Computed values

| Crystal | Space group | Method | Result |
|---|---|---|---|
| orthorhombic La2N3OTa | Immm | MACE-MPA-0 (machine-learned potential) | Voigt–Reuss–Hill shear modulus 83.50 GPa; VRH Young's modulus 216.3 GPa; ν_VRH 0.295; speed of sound (longitudinal, polycrystalline) 5.921 km/s; polycrystalline transverse sound velocity 3.192 km/s; elastic Debye temperature θ_D 430.5 K |
| hexagonal GeN2SiV4 | P-6m2 | PET-OMat-S (machine-learned potential) | Voigt–Reuss–Hill shear modulus 97.13 GPa; VRH Young's modulus 248.7 GPa; single-crystal elastic constant C11 287.9 GPa; single-crystal elastic constant C12 121.2 GPa; single-crystal elastic constant C13 143.8 GPa; single-crystal elastic constant C33 310.3 GPa |